First-principles data

DFT-r2SCAN run on MoSi2 in I4/mmm, cleavage through a sheet of Fe on Mo sites in the (001) plane, C11b structure, 2.44 Fe per nm² or 1 per 4 primitive cells of the plane, neutral cell, cut between atomic planes 1.33 Å apart, with Si outermost on both sides (remark: not checked against measurements) finished: change in the rigid work of separation per Fe atom (from the pure crystal's) = -0.95 eV, peak traction (in rigid separation) = 33.2 GPa, relative change in the peak traction (from the pure crystal's) = -6.0 %